Relaxed structures from a DFT study of a Si dangling bond (backed by three Si) near the interface of HfSiO4 on Si(001)

They can include metastable forms and reference structures, such as a clean host or a free molecule. Learned potentials proposed many of the starting structures, and made any amorphous part.

A reaction's end (H5Hf19O88SSi123, net moment 1 μB), relaxed in r2SCAN:
236
Lattice="10.8885 0 0 0 10.8885 0 -1.2979 0.0441 32.6726" pbc="T T T"
O 9.241 1.428 0.13
O 1.212 3.936 0.053
O 3.591 6.815 0.068
Si 4.821 5.77 0.435
Si 5.623 10.24 0.436
Si 0.247 5.213 0.457
Si 8.097 2.495 0.629
Si 7.432 8.646 0.613
Si 10.343 0.346 0.688
Si 2.284 2.88 0.74
Si 2.543 7.92 0.717
Si 9.328 4.171 1.73
Si 6.481 1.228 1.764
Si 6.456 6.867 1.786
Si 3.842 9.522 1.847
Si 3.848 4.143 1.9
Si 9.19 9.562 1.877
Si 1.045 1.407 2.036
Si 1.106 6.717 2.057
Si 5.197 2.679 3.148
Si 7.895 5.484 3.085
Si 10.564 8.168 3.218
Si 2.473 10.881 3.225
Si 7.86 0.017 3.278
Si 10.587 2.838 3.287
Si 5.13 8.144 3.275
Si 2.512 5.421 3.383
Si 6.576 4.077 4.494
Si 3.817 1.376 4.575
Si 9.236 1.413 4.601
Si 9.202 6.809 4.564
Si 1.092 9.516 4.566
Si 6.509 9.522 4.62
Si 1.09 4.091 4.684
Si 3.835 6.816 4.696
Si 10.628 0.021 5.918
Si 5.235 5.417 5.941
Si 5.158 0.016 5.96
Si 2.458 2.701 5.983
Si 7.892 2.76 5.952
Si 10.589 5.481 5.96
Si 2.438 8.188 5.985
Si 7.877 8.159 5.965
Si 1.093 1.342 7.339
Si 6.536 1.382 7.301
Si 3.845 4.079 7.3
Si 9.256 4.103 7.334
Si 1.071 6.825 7.322
Si 6.55 6.785 7.348
Si 3.806 9.547 7.344
Si 9.269 9.539 7.283
Si 2.472 5.457 8.634
Si 7.903 10.893 8.639
Si -0.266 2.729 8.681
Si 5.194 2.731 8.675
Si 7.913 5.445 8.725
Si -0.272 8.191 8.672
Si 5.175 8.163 8.688
Si 2.451 10.89 8.721
Si 3.854 1.373 10.039
Si 9.239 1.356 10.023
Si 1.14 4.096 10.007
Si 3.798 6.803 10.045
Si 6.568 9.529 10.029
Si 6.533 4.078 10.071
Si 9.281 6.834 10.054
Si 1.089 9.508 10.066
Si 7.877 2.686 11.412
Si 2.518 2.761 11.374
Si -0.2 5.474 11.356
Si 5.167 5.462 11.409
Si 2.454 8.151 11.436
Si 7.909 8.175 11.421
Si -0.294 10.88 11.373
Si 5.21 10.888 11.386
Si 1.139 1.354 12.622
Si 9.31 4.092 12.63
Si 3.855 9.534 12.745
Si 6.514 1.33 12.83
Si 3.848 4.106 12.816
Si 1.112 6.787 12.83
Si 6.515 6.825 12.772
Si 9.26 9.542 12.8
Si -0.186 2.734 13.901
Si 2.469 0.036 13.997
Si 7.938 5.412 13.97
Si 5.16 2.705 14.198
Si 2.495 5.445 14.213
Si -0.267 8.173 14.152
Si 5.197 8.205 14.171
Si 7.871 10.851 14.2
Si 9.383 1.406 15.262
Si 1.074 4 15.417
Si 6.703 4.011 15.414
Si 9.15 6.82 15.403
Si 1.2 9.557 15.408
Si 3.678 1.367 15.516
Si 3.858 6.837 15.598
Si 6.532 9.508 15.684
Si 5.828 5.93 16.424
Si -0.087 0.174 16.606
Si -0.479 5.276 16.557
Si 8.405 2.913 16.714
Si 7.417 7.614 16.829
Si 2.752 8.507 16.839
Si 4.898 10.787 16.843
Si 2.026 2.431 16.897
O 9.338 4.197 17.218
O 0.908 1.263 17.423
O 3.86 9.619 17.561
H 9.999 10.311 17.604
O 0.322 6.134 17.684
O 5.307 0.843 18.136
O 8.171 2.053 18.06
H 7.373 4.765 18.317
O 2.082 8.166 18.302
O 2.366 2.983 18.388
S 6.028 4.773 18.429
O 7.627 7.559 18.468
Hf 0.515 7.189 19.283
H 6.036 5.61 19.493
O 3.073 0.627 19.62
Si 4.697 1.001 19.618
O -0.389 0.471 19.826
O 9.862 8.586 19.758
Hf 8.759 1.734 19.931
Hf 1.414 2.057 19.929
Hf 3.153 9.401 19.888
O 9.729 5.899 19.97
O -0.202 3.26 20.103
O 4.048 7.69 20.213
O 7.417 0.415 20.291
O 4.961 2.439 20.287
O 4.097 5.017 20.322
O 1.217 9.261 20.3
O 8.245 3.662 20.408
O 1.77 6.292 20.435
Hf 8.198 7.331 20.356
Si -0.283 9.865 20.499
O 5.123 10.528 20.472
Si 9.648 4.401 20.684
Si 3.336 6.357 20.849
O 2.54 3.115 21.132
Si 4.069 3.575 21.072
O 7.537 9.015 21.266
Si 6.546 10.376 21.44
O 6.962 6.226 21.597
O 1.303 0.92 21.875
O 9.258 1.668 22.084
O 3.1 9.757 22.061
O -0.694 9.905 22.057
O 9.892 4.739 22.26
O 9.222 7.366 22.326
O 3.489 6.519 22.425
O 4.785 3.876 22.528
O 5.672 9.248 22.602
Si 2.589 0.295 22.713
O 6.841 0.579 22.65
O 3.756 1.356 22.927
Si 7.952 1.679 23.107
Si 9.591 6.035 23.195
Hf 7.278 8.015 23.191
Hf -0.252 0.396 23.308
O 7.267 3.125 23.336
Hf 6.464 5.042 23.314
Hf 4.051 8.201 23.321
O 5.672 6.968 23.877
O 8.17 5.901 24.015
O 1.999 8.01 24.027
O 1.78 10.906 24.105
Hf 4.498 2.673 24.226
O -0.034 6.189 24.166
O 8.837 1.01 24.34
O 7.777 9.148 24.654
Si 1.263 6.823 24.877
O -0.305 10.027 24.948
O 5.624 1.295 25.014
O 5.565 4.381 25.16
O 2.36 5.668 25.213
O 3.923 9.2 25.152
O 2.937 3.115 25.345
Hf 1.682 9.429 25.727
Hf 8.798 10.334 25.795
Si 2.46 4.4 26.216
O 0.88 7.681 26.197
Si 5.852 1.091 26.58
Si 4.477 9.251 26.681
O 7.392 0.695 26.924
O 9.782 1.176 26.949
O 1.006 4.283 26.948
O 5.6 8.142 27.048
O 5.02 10.709 27.074
Hf 5.656 4.418 27.214
O 1.151 10.629 27.215
O 5.539 2.489 27.291
O 3.534 4.625 27.441
O 8.929 9.182 27.398
O 3.104 9.091 27.506
O 7.578 4.697 27.728
Si 0.159 0.778 27.819
O 1.089 2.014 28.392
O 5.152 6.133 28.644
Si 5.76 7.642 28.61
Hf 8.362 1.094 28.684
Hf 0.551 4.088 28.795
O 9.521 3.197 28.892
Si 8.433 8.889 28.9
O 3.505 0.844 29.041
Si 8.599 4.592 28.982
O 7.345 7.673 28.981
O -0.971 5.603 29.056
O -0.632 0.302 29.186
O 5.204 3.799 29.542
O 7.797 10.261 29.469
Si 2.278 1.691 29.565
O 1.577 5.71 29.648
O 4.868 8.566 29.568
Hf 3.638 5.042 29.704
Hf 3.315 9.781 29.666
O 7.121 2.071 29.777
O -1.123 8.504 29.812
O 2.371 3.303 29.889
O 1.587 8.769 29.917
O 7.674 4.551 30.323
Si 6.503 3.397 30.43
Hf 0.138 7.011 30.399
O 1.554 0.654 30.591
Hf 0.166 10.091 30.732
O 3.96 5.38 31.585
O 3.834 10.26 31.556
O -0.977 6.088 31.722
H 6.561 8.287 31.916
O 6.087 3.184 31.968
O -1.058 10.784 32.043
O 0.385 8.413 32.053
H 1.692 2.22 32.321

A reaction's end (H5Hf19O88SSi123, net moment 1 μB), relaxed in r2SCAN:
236
Lattice="10.8885 0 0 0 10.8885 0 -1.2979 0.0441 32.6726" pbc="T T T"
O 1.224 3.936 0.049
O 9.253 1.432 0.129
O 3.606 6.82 0.062
Si 0.259 5.214 0.445
Si 4.834 5.771 0.419
Si 5.631 10.243 0.425
Si 8.107 2.5 0.62
Si 7.445 8.653 0.6
Si 10.352 0.348 0.682
Si 2.299 2.882 0.731
Si 2.553 7.922 0.706
Si 9.34 4.176 1.717
Si 6.491 1.233 1.752
Si 6.469 6.872 1.768
Si 3.851 9.526 1.834
Si 3.861 4.149 1.889
Si 9.198 9.567 1.869
Si 1.057 1.412 2.026
Si 1.118 6.719 2.047
Si 5.211 2.687 3.135
Si 7.908 5.492 3.068
Si 10.578 8.174 3.204
Si 2.486 10.887 3.211
Si 7.87 0.025 3.266
Si 10.599 2.845 3.273
Si 5.143 8.15 3.257
Si 2.526 5.428 3.372
Si 6.588 4.087 4.479
Si 9.214 6.817 4.547
Si 3.828 1.385 4.559
Si 9.247 1.422 4.585
Si 1.104 9.524 4.551
Si 6.518 9.53 4.603
Si 1.102 4.099 4.668
Si 3.849 6.826 4.681
Si 5.169 0.025 5.942
Si 10.641 0.032 5.901
Si 7.905 2.771 5.937
Si 5.25 5.43 5.925
Si 10.602 5.491 5.942
Si 7.89 8.171 5.944
Si 2.469 2.71 5.965
Si 2.451 8.199 5.968
Si 1.105 1.355 7.321
Si 6.545 1.393 7.281
Si 3.854 4.093 7.277
Si 9.271 4.115 7.317
Si 1.084 6.835 7.301
Si 6.568 6.8 7.33
Si 9.28 9.55 7.262
Si 3.818 9.561 7.327
Si 7.916 0.018 8.617
Si 5.203 2.749 8.65
Si 2.481 5.467 8.615
Si -0.259 8.204 8.649
Si 2.464 0.019 8.703
Si -0.25 2.742 8.666
Si 7.935 5.463 8.706
Si 5.189 8.178 8.668
Si 3.857 1.404 10.02
Si 9.249 1.371 10.001
Si 1.153 4.11 9.998
Si 6.543 4.1 10.039
Si 3.811 6.816 10.018
Si 9.31 6.844 10.041
Si 1.097 9.524 10.04
Si 6.579 9.547 10.01
Si 5.227 0.037 11.361
Si 7.887 2.714 11.383
Si 2.53 2.786 11.379
Si -0.172 5.488 11.364
Si 5.172 5.469 11.387
Si 2.465 8.164 11.405
Si 7.93 8.193 11.397
Si -0.282 10.897 11.353
Si 1.136 1.375 12.615
Si 9.309 4.108 12.621
Si 6.535 6.823 12.738
Si 3.862 9.555 12.697
Si 6.526 1.373 12.808
Si 3.873 4.126 12.826
Si 1.167 6.798 12.834
Si 9.275 9.555 12.776
Si -0.21 2.736 13.917
Si 2.485 0.05 13.989
Si 7.934 5.412 13.983
Si -0.245 8.178 14.122
Si 5.261 8.292 14.078
Si 5.19 2.744 14.224
Si 7.887 10.891 14.154
Si 2.548 5.456 14.255
Si 9.355 1.42 15.287
Si 1.072 4.019 15.388
Si 9.165 6.84 15.371
Si 1.224 9.546 15.374
Si 3.681 1.395 15.51
Si 6.694 4.077 15.492
Si 6.529 9.58 15.614
Si 3.603 6.406 16.214
Si -0.091 0.147 16.589
Si -0.459 5.309 16.558
Si 5.894 5.937 16.665
Si 8.403 2.96 16.774
Si 7.452 7.735 16.762
Si 4.879 10.785 16.828
Si 1.999 2.44 16.897
Si 2.725 8.502 16.89
O 9.437 4.171 17.209
H 2.97 5.536 17.269
O 0.901 1.245 17.377
O 3.877 9.598 17.506
H 10.022 10.272 17.598
O 0.308 6.216 17.662
O 5.302 0.82 18.125
O 8.178 2.069 18.093
O 1.946 8.357 18.335
O 2.327 2.966 18.393
O 7.726 7.882 18.362
S 6.529 5.438 18.678
H 6.09 4.195 18.918
Hf 0.48 7.196 19.322
O 3.059 0.612 19.604
Si 4.688 0.985 19.609
O 9.823 8.545 19.808
O -0.392 0.42 19.858
O 9.698 5.867 19.945
Hf 8.764 1.702 19.963
Hf 1.41 2.05 19.964
Hf 3.085 9.411 19.974
O -0.215 3.232 20.097
O 4.031 7.708 20.092
O 4.961 2.444 20.233
Hf 8.088 7.24 20.244
O 7.421 0.376 20.289
O 4.128 5.004 20.278
O 1.806 6.272 20.366
O 8.236 3.609 20.473
O 1.167 9.186 20.459
O 5.105 10.53 20.482
Si -0.335 9.816 20.56
Si 9.632 4.377 20.68
Si 3.381 6.361 20.764
Si 4.087 3.586 21.048
O 2.559 3.106 21.129
O 7.475 8.937 21.198
Si 6.539 10.331 21.42
O 6.935 6.212 21.672
O 1.3 0.908 21.901
O 9.249 1.656 22.116
O 3.104 9.757 22.098
O -0.773 9.906 22.11
O 9.925 4.723 22.244
O 3.53 6.568 22.339
O 9.193 7.323 22.266
O 4.794 3.87 22.51
O 6.849 0.517 22.646
O 5.664 9.216 22.597
Si 2.588 0.294 22.748
O 3.761 1.349 22.93
Si 7.93 1.637 23.124
Hf 7.282 7.972 23.14
Si 9.595 6.023 23.165
Hf -0.264 0.39 23.338
Hf 6.473 5.033 23.317
O 7.2 3.058 23.372
Hf 4.077 8.174 23.352
O 5.677 6.948 23.911
O 8.198 5.852 24.016
O 2.021 7.995 24.034
O -0.026 6.207 24.129
O 1.779 10.906 24.137
Hf 4.547 2.655 24.211
O 8.818 0.974 24.36
O 7.812 9.086 24.626
Si 1.269 6.808 24.866
O 5.614 1.24 25.024
O -0.3 10.009 24.971
O 5.566 4.371 25.174
O 2.364 5.645 25.192
O 3.921 9.204 25.178
O 2.976 3.1 25.327
Hf 1.682 9.41 25.736
Hf 8.784 10.279 25.788
Si 2.48 4.377 26.194
O 0.889 7.654 26.196
Si 5.853 1.062 26.59
Si 4.478 9.242 26.702
O 7.391 0.647 26.923
O 9.781 1.152 26.946
O 1.023 4.255 26.925
O 5.61 8.14 27.065
O 5.012 10.698 27.115
Hf 5.666 4.402 27.207
O 1.157 10.6 27.239
O 5.573 2.471 27.294
O 3.541 4.609 27.434
O 8.925 9.143 27.402
O 3.109 9.063 27.531
O 7.586 4.699 27.722
Si 0.158 0.759 27.816
O 1.087 1.998 28.387
O 5.152 6.121 28.644
Si 5.762 7.628 28.623
Hf 8.362 1.076 28.673
Hf 0.559 4.078 28.771
O 9.529 3.194 28.876
Si 8.431 8.87 28.907
O 3.502 0.833 29.047
Si 8.609 4.588 28.971
O -0.96 5.599 29.046
O 7.345 7.655 29.005
O -0.636 0.292 29.187
O 5.21 3.784 29.54
O 7.8 10.247 29.469
Si 2.273 1.68 29.562
O 1.585 5.7 29.631
O 4.868 8.546 29.588
Hf 3.643 5.028 29.688
Hf 3.316 9.766 29.657
O 7.136 2.06 29.781
O -1.121 8.493 29.815
O 2.369 3.292 29.88
O 1.587 8.755 29.918
O 7.686 4.544 30.315
Si 6.514 3.389 30.421
Hf 0.149 7.002 30.381
O 1.548 0.648 30.595
Hf 0.166 10.082 30.726
O 3.965 5.373 31.573
O 3.838 10.261 31.552
O -0.968 6.085 31.713
H 6.579 8.297 31.906
O 6.098 3.187 31.963
O -1.052 10.777 32.043
O 0.388 8.408 32.051
H 1.71 2.222 32.316

A reaction's end (H5Hf19O88SSi123, net moment 1 μB), relaxed in r2SCAN:
236
Lattice="10.8885 0 0 0 10.8885 0 -1.2979 0.0441 32.6726" pbc="T T T"
O 9.264 1.441 0.141
O 1.235 3.95 0.064
O 3.614 6.828 0.078
Si 4.844 5.782 0.448
Si 5.646 10.252 0.447
Si 0.27 5.225 0.469
Si 8.119 2.507 0.64
Si 7.456 8.659 0.624
Si 10.365 0.359 0.7
Si 2.566 7.932 0.729
Si 2.307 2.894 0.751
Si 9.351 4.184 1.74
Si 6.504 1.241 1.775
Si 6.479 6.881 1.796
Si 3.871 4.157 1.913
Si 3.865 9.536 1.857
Si 9.212 9.576 1.889
Si 1.068 1.421 2.047
Si 1.129 6.73 2.069
Si 7.919 5.499 3.095
Si 2.496 0.007 3.235
Si 5.221 2.693 3.159
Si 10.588 8.182 3.229
Si 7.883 0.031 3.29
Si 10.609 2.852 3.298
Si 5.153 8.158 3.286
Si 2.535 5.436 3.395
Si 6.6 4.091 4.504
Si 3.84 1.39 4.586
Si 9.258 1.428 4.611
Si 9.226 6.823 4.574
Si 1.116 9.53 4.577
Si 6.532 9.536 4.631
Si 1.113 4.106 4.695
Si 3.858 6.831 4.707
Si 10.652 0.037 5.928
Si 5.26 5.432 5.949
Si 5.181 0.031 5.971
Si 2.482 2.715 5.993
Si 7.915 2.776 5.963
Si 10.614 5.496 5.971
Si 2.461 8.204 5.996
Si 7.901 8.174 5.975
Si 1.117 1.357 7.349
Si 6.559 1.398 7.312
Si 3.87 4.095 7.308
Si 9.28 4.119 7.345
Si 1.095 6.84 7.333
Si 9.293 9.554 7.292
Si 6.574 6.8 7.357
Si 3.83 9.563 7.356
Si 7.928 0.021 8.648
Si 2.498 5.472 8.642
Si 2.475 0.018 8.731
Si -0.24 2.744 8.692
Si 5.217 2.748 8.685
Si 7.938 5.462 8.734
Si -0.248 8.208 8.682
Si 5.2 8.179 8.698
Si 3.876 1.391 10.05
Si 9.264 1.371 10.033
Si 1.168 4.113 10.015
Si 6.593 9.545 10.038
Si 6.56 4.095 10.08
Si 3.823 6.819 10.054
Si 9.304 6.852 10.064
Si 1.111 9.526 10.076
Si 5.235 0.018 11.392
Si 7.904 2.702 11.42
Si 2.54 2.777 11.387
Si -0.172 5.493 11.358
Si 5.195 5.479 11.417
Si 2.478 8.168 11.443
Si 7.935 8.195 11.433
Si -0.27 10.897 11.386
Si 1.159 1.372 12.638
Si 9.345 4.107 12.631
Si 3.877 9.555 12.748
Si 6.541 1.344 12.837
Si 3.877 4.122 12.823
Si 1.134 6.806 12.836
Si 6.541 6.844 12.782
Si 9.285 9.56 12.815
Si -0.166 2.752 13.921
Si 2.491 0.05 14.007
Si 7.979 5.429 13.962
Si 5.189 2.718 14.202
Si 2.519 5.463 14.209
Si -0.241 8.19 14.166
Si 5.217 8.232 14.171
Si 7.898 10.873 14.214
Si 9.39 1.441 15.29
Si 1.11 4.022 15.423
Si 6.745 4.029 15.399
Si 9.178 6.83 15.412
Si 1.218 9.582 15.427
Si 3.702 1.382 15.522
Si 3.862 6.873 15.588
Si 6.556 9.526 15.693
Si 5.837 5.946 16.368
Si -0.07 0.204 16.621
Si -0.442 5.291 16.567
Si 8.422 2.958 16.751
Si 7.431 7.618 16.823
Si 2.054 2.45 16.907
Si 2.768 8.527 16.855
Si 4.917 10.799 16.853
O 9.408 4.196 17.232
O 0.93 1.29 17.445
O 3.881 9.634 17.578
H 10.022 10.335 17.618
O 0.353 6.159 17.692
O 5.32 0.864 18.145
O 8.164 2.087 18.085
H 5.36 3.921 18.336
O 2.112 8.172 18.322
O 2.411 2.992 18.4
S 6.216 4.96 18.382
O 7.601 7.53 18.472
Hf 0.527 7.198 19.3
H 5.517 5.575 19.368
O 3.089 0.632 19.637
Si 4.71 1.009 19.63
O -0.374 0.476 19.834
O 9.864 8.588 19.76
Hf 8.775 1.746 19.945
Hf 1.426 2.059 19.93
Hf 3.163 9.406 19.906
O 9.745 5.9 19.98
O -0.183 3.266 20.105
O 7.438 0.417 20.3
O 4.972 2.471 20.262
O 4.053 7.694 20.256
O 1.223 9.261 20.308
O 4.108 5.033 20.365
Hf 8.199 7.311 20.36
O 8.266 3.652 20.465
O 1.772 6.296 20.464
Si -0.28 9.867 20.504
O 5.141 10.543 20.486
Si 9.667 4.404 20.7
Si 3.33 6.369 20.895
O 2.552 3.121 21.141
Si 4.08 3.577 21.1
O 7.546 9.008 21.263
Si 6.569 10.378 21.448
O 6.978 6.228 21.622
O 1.32 0.926 21.881
O 9.284 1.666 22.1
O 3.115 9.767 22.072
O -0.682 9.907 22.064
O 9.932 4.748 22.272
O 9.238 7.367 22.329
O 4.808 3.872 22.545
O 3.488 6.52 22.468
O 5.691 9.256 22.613
Si 2.607 0.308 22.722
O 6.865 0.581 22.66
O 3.775 1.37 22.929
Si 7.975 1.681 23.12
Si 9.617 6.043 23.204
Hf 7.298 8.018 23.195
Hf -0.233 0.398 23.316
Hf 6.493 5.044 23.331
Hf 4.074 8.211 23.341
O 7.287 3.123 23.358
O 5.692 6.973 23.889
O 8.198 5.901 24.027
O 2.021 8.027 24.047
O 1.801 0.032 24.116
Hf 4.518 2.675 24.247
O -0.011 6.209 24.177
O 8.857 1.011 24.354
O 7.805 9.147 24.66
Si 1.284 6.837 24.894
O 5.631 1.285 25.029
O -0.282 10.033 24.961
O 5.584 4.383 25.174
O 2.379 5.681 25.23
O 3.951 9.214 25.165
O 2.954 3.125 25.358
Hf 1.703 9.442 25.74
Hf 8.82 10.335 25.805
Si 2.479 4.41 26.23
O 0.901 7.694 26.214
Si 5.872 1.091 26.596
Si 4.499 9.256 26.697
O 7.414 0.701 26.932
O 9.803 1.183 26.96
O 1.025 4.293 26.961
O 5.62 8.143 27.06
O 5.046 10.709 27.102
Hf 5.676 4.422 27.23
O 1.175 10.643 27.228
O 5.558 2.493 27.3
O 8.95 9.186 27.41
O 3.554 4.633 27.455
O 3.124 9.097 27.517
O 7.598 4.704 27.74
Si 0.18 0.789 27.832
O 1.108 2.025 28.407
Si 5.781 7.647 28.624
Hf 8.383 1.102 28.694
O 5.173 6.139 28.66
Hf 0.571 4.099 28.808
O 9.542 3.207 28.904
Si 8.454 8.896 28.913
Si 8.62 4.601 28.994
O 7.366 7.681 28.995
O 3.524 0.855 29.052
O -0.95 5.613 29.068
O -0.611 0.311 29.198
O 7.818 10.269 29.479
Si 2.297 1.702 29.578
O 5.224 3.805 29.552
O 4.888 8.573 29.579
Hf 3.658 5.051 29.718
O 1.598 5.72 29.66
Hf 3.337 9.792 29.678
O 7.142 2.08 29.786
O -1.102 8.514 29.825
O 2.392 3.313 29.903
O 1.609 8.781 29.929
O 7.694 4.56 30.334
Si 6.523 3.405 30.441
Hf 0.16 7.022 30.412
O 1.573 0.666 30.607
Hf 0.188 10.102 30.745
O 3.982 5.39 31.598
O 3.858 10.272 31.566
O -0.956 6.1 31.734
H 6.586 8.3 31.928
O 6.107 3.193 31.978
O 0.407 8.424 32.065
O -1.037 10.795 32.054
H 1.717 2.234 32.334

A reaction's end (H5Hf19O88SSi123, net moment 1 μB), relaxed in r2SCAN:
236
Lattice="10.8885 0 0 0 10.8885 0 -1.2979 0.0441 32.6726" pbc="T T T"
O 9.278 1.455 0.141
O 1.249 3.956 0.06
O 3.631 6.842 0.076
Si 4.858 5.791 0.432
Si 5.654 10.262 0.436
Si 0.283 5.232 0.459
Si 8.131 2.52 0.634
Si 7.47 8.673 0.611
Si 10.375 0.37 0.698
Si 2.324 2.901 0.742
Si 2.576 7.941 0.719
Si 9.366 4.195 1.733
Si 6.517 1.25 1.764
Si 6.495 6.891 1.78
Si 3.876 9.544 1.847
Si 3.886 4.168 1.9
Si 9.223 9.587 1.882
Si 1.083 1.432 2.039
Si 1.143 6.737 2.06
Si 5.239 2.706 3.144
Si 7.935 5.513 3.082
Si 2.513 0.02 3.224
Si 10.605 8.194 3.215
Si 7.896 0.044 3.279
Si 10.626 2.865 3.288
Si 5.17 8.169 3.271
Si 2.553 5.447 3.384
Si 6.616 4.105 4.489
Si 3.859 1.405 4.569
Si 9.275 1.44 4.598
Si 9.243 6.838 4.559
Si 1.132 9.543 4.562
Si 6.546 9.549 4.616
Si 1.13 4.119 4.682
Si 3.876 6.843 4.694
Si -0.219 0.051 5.913
Si 7.934 2.791 5.947
Si 5.278 5.445 5.937
Si 5.2 0.046 5.954
Si 2.503 2.731 5.975
Si 10.632 5.513 5.954
Si 2.48 8.218 5.98
Si 7.92 8.19 5.956
Si 1.141 1.372 7.327
Si 6.578 1.413 7.295
Si 3.885 4.111 7.295
Si 9.301 4.134 7.326
Si 6.597 6.817 7.337
Si 1.113 6.856 7.317
Si 3.849 9.579 7.337
Si 9.311 9.569 7.276
Si 7.949 0.038 8.631
Si 2.515 5.492 8.632
Si 2.494 0.033 8.714
Si -0.209 2.764 8.666
Si 5.233 2.763 8.668
Si 7.963 5.482 8.714
Si -0.23 8.223 8.667
Si 5.223 8.197 8.674
Si 3.89 1.408 10.035
Si 9.3 1.392 10
Si 1.185 4.132 10.006
Si 3.846 6.846 10.034
Si 6.611 9.561 10.018
Si 6.574 4.122 10.05
Si 9.33 6.864 10.055
Si 1.131 9.541 10.059
Si -0.244 0.029 11.369
Si 5.251 0.03 11.377
Si 7.941 2.736 11.371
Si 2.564 2.801 11.38
Si -0.145 5.511 11.371
Si 5.21 5.5 11.4
Si 2.503 8.193 11.434
Si 7.954 8.21 11.415
Si 1.18 1.396 12.63
Si 9.339 4.135 12.631
Si 6.589 1.377 12.764
Si 3.905 4.143 12.817
Si 1.193 6.814 12.843
Si 6.557 6.862 12.766
Si 3.895 9.576 12.755
Si 9.312 9.572 12.786
Si -0.171 2.763 13.919
Si 2.527 0.111 14.042
Si 7.97 5.447 13.995
Si 5.277 2.76 14.15
Si -0.198 8.213 14.142
Si 5.212 8.233 14.187
Si 7.909 10.898 14.156
Si 2.582 5.47 14.267
Si 9.384 1.434 15.275
Si 1.105 4.031 15.416
Si 9.207 6.874 15.385
Si 1.242 9.607 15.421
Si 6.716 4.099 15.48
Si 3.777 1.539 15.589
Si 6.547 9.595 15.629
Si 3.952 6.847 15.697
H 3.997 2.859 16.473
Si -0.125 0.162 16.638
Si -0.444 5.318 16.575
Si 5.915 5.939 16.705
Si 8.413 2.953 16.75
Si 7.481 7.742 16.788
Si 2.777 8.541 16.875
Si 4.922 10.839 16.868
Si 1.93 2.429 16.955
O 9.4 4.21 17.212
O 0.813 1.272 17.483
O 3.89 9.658 17.536
H 9.957 10.264 17.604
O 0.354 6.175 17.693
O 8.217 2.068 18.08
O 5.35 0.84 18.179
H 7.548 4.866 18.312
O 2.057 8.245 18.321
O 2.301 2.976 18.427
O 7.767 7.881 18.382
S 6.329 5.231 18.755
Hf 0.503 7.214 19.322
O 3.073 0.635 19.622
Si 4.701 1.01 19.646
O 9.843 8.547 19.829
O -0.416 0.44 19.88
O 9.688 5.88 19.941
Hf 8.753 1.722 19.97
Hf 1.4 2.05 19.999
Hf 3.13 9.425 19.973
O -0.21 3.251 20.116
O 4.043 7.713 20.187
O 7.407 0.402 20.307
O 4.965 2.454 20.288
O 4.08 5.031 20.307
Hf 8.089 7.263 20.264
O 1.19 9.247 20.363
O 8.244 3.634 20.472
O 1.773 6.322 20.451
O 5.105 10.537 20.508
Si -0.323 9.834 20.56
Si 9.64 4.397 20.694
Si 3.353 6.376 20.839
Si 4.082 3.603 21.065
O 2.557 3.113 21.154
O 7.487 8.962 21.22
Si 6.541 10.349 21.445
O 6.932 6.234 21.684
O 1.304 0.916 21.918
O 9.255 1.658 22.123
O 3.093 9.76 22.102
O -0.719 9.895 22.121
O 9.929 4.744 22.256
O 9.195 7.339 22.282
O 3.514 6.548 22.414
O 4.792 3.892 22.528
O 5.669 9.232 22.616
O 6.855 0.531 22.67
Si 2.593 0.299 22.76
O 3.768 1.35 22.949
Si 7.939 1.653 23.137
Si 9.599 6.041 23.181
Hf 7.288 7.988 23.161
Hf 6.476 5.046 23.328
Hf -0.256 0.395 23.352
O 7.22 3.081 23.373
Hf 4.08 8.187 23.37
O 5.684 6.966 23.929
O 8.201 5.87 24.029
O -0.021 6.223 24.145
O 2.021 8.018 24.055
Hf 4.54 2.674 24.222
O 1.785 10.916 24.151
O 8.828 0.992 24.374
O 7.82 9.105 24.643
Si 1.272 6.826 24.884
O 5.628 1.277 25.037
O -0.293 10.024 24.99
O 5.573 4.383 25.186
O 2.368 5.666 25.212
O 3.93 9.215 25.189
O 2.974 3.118 25.343
Hf 1.688 9.425 25.756
Hf 8.791 10.299 25.806
Si 2.485 4.397 26.212
O 0.892 7.671 26.216
Si 5.863 1.087 26.602
Si 4.489 9.261 26.713
O 7.399 0.667 26.939
O 1.03 4.275 26.945
O 9.789 1.171 26.962
O 5.623 8.163 27.079
O 5.017 10.722 27.116
Hf 5.677 4.422 27.219
O 5.585 2.491 27.315
O 1.162 10.617 27.258
O 3.551 4.625 27.448
O 8.935 9.163 27.42
O 3.12 9.084 27.543
O 7.597 4.719 27.734
Si 0.166 0.778 27.833
O 1.098 2.016 28.401
Si 5.773 7.648 28.636
Hf 8.371 1.096 28.69
O 5.162 6.141 28.654
Hf 0.569 4.096 28.79
O 9.539 3.214 28.891
Si 8.441 8.89 28.924
Si 8.619 4.609 28.983
O 7.355 7.674 29.021
O 3.517 0.852 29.056
O -0.948 5.619 29.06
O -0.627 0.314 29.205
O 7.809 10.266 29.487
Si 2.287 1.698 29.573
O 5.223 3.804 29.558
O 1.597 5.718 29.648
O 4.878 8.565 29.601
Hf 3.655 5.046 29.701
Hf 3.328 9.787 29.672
O 7.148 2.081 29.8
O -1.11 8.513 29.832
O 2.382 3.309 29.894
O 1.6 8.772 29.93
O 7.697 4.567 30.327
Si 6.528 3.412 30.438
Hf 0.162 7.022 30.394
O 1.566 0.662 30.604
Hf 0.18 10.099 30.738
O 3.985 5.394 31.585
O 3.856 10.281 31.564
O -0.951 6.104 31.727
H 6.605 8.316 31.917
O 6.117 3.211 31.981
O 0.407 8.425 32.064
O -1.03 10.796 32.059
H 1.735 2.24 32.328
